Simulation summary

| crystal | space group | case | theory | N(E) within ~0.2 eV of EF [states/eV per atom] | mean Fermi velocity ⟨vF⟩ [10⁵ m/s] | ΔE vs. the undeformed cell [meV per atom] | mean in-plane stress σ∥ (positive = tensile) [GPa] |
|---|---|---|---|---|---|---|---|
| ZnCuTiMg | #216 | (110) in-plane biaxial strain of +2% | LDA | 0.524 | 4.172 | 8.137 | 4.217 |